DFT results

trigonal rubidium hexafluorostannate(IV) (space group #147), neutral vacant F site (VF), 27-atom cell; GGA-PBE; net spin magnetic moment per cell: 1 μB; largest on-site spin moment: 0.259 μB
delafossite silver indium oxide, neutral interstitial F atom (F_i), 28-atom cell; GGA-PBE; net spin magnetic moment per cell: 1 μB; largest on-site spin moment: 0.118 μB
lithium niobite (LiNbO2), Ti on the Nb site (TiNb), 25% Ti; TPSS; net spin magnetic moment per cell: 0.980 μB; largest on-site spin moment: 0.588 μB
orthorhombic copper indium aluminum oxide Cu2InAlO4 (space group #58), neutral vacant In site (VIn), 32-atom cell; WC; net spin magnetic moment per cell: 3 μB; largest on-site spin moment: 0.350 μB